Ni5SiSe2 (No. 139), 2D sheet, 3 layers / r2SCAN meta-GGA / vacuum work function: 4.75 eV
LaYAg2 (110) surface (No. 225), 7.8 Å film / r2SCAN+SOC / vacuum work function: 3.05 eV
Ca2ScPd3, (101) thin film, about 10 Å thick (on the ordered crystal's own axes) / HSE06 hybrid DFT / vacuum work function: 3.27 eV
La2NiAu2 (010) surface (No. 12), 4.0 Å film / r2SCAN+rVV10 / vacuum work function: 2.59 eV